DFT results

Crystal  Theory  Remark  Forward barrier Ea,fwd, referenced to the adsorbed reactant [eV]
CHC* → C2* + H* on the Si-terminated (10-11) surface of hexagonal MoSi2  r²SCAN+rVV10//rev-vdW-DF2  the same calculation in rev-vdW-DF2 missed its lab check; the barrier may be too low, as DFT didn't follow the whole path  1.89